Computed values

* bare Al(111) slab, Ga atom (in C2H6Ga; bonded to 2 C, and to 3 Al of the surface) of the adsorbed product of the step GaMe3 → GaMe2* + Me*, adsorbed at an areal density of 0.91/nm²: r2SCAN ΔSCF on r2SCAN+rVV10 geometries (remark: its lab check passed, but had no case like this; its calibration, in a metal, may not carry over; the product may have lower forms) Ga 2p3/2 core-level binding energy relative to EF (calibrated against one experimental peak) 1116.27 eV
* bare β-Ga2O3(010), surface Ga atom (bonded to H and 3 O; level with the adsorbate-free surface's top heavy atom) beside reacted SiH(NMe2)3 (split into C4H12N2Si (on Ga and O), H (on Ga) and C2H6N (on Ga)), coverage 0.73 per nm²: PBEsol ΔSCF on r2SCAN+rVV10 geometries (remark: its lab check passed, but had no case like this; the surface is metastable, as it has a lower form; its calibration, in a metal, may not carry over; other products may be lower) Ga 2p3/2 core-level binding energy (CLBE, from the surface's pre-adsorption vacuum level, aligned to one measured peak) 1122.05 eV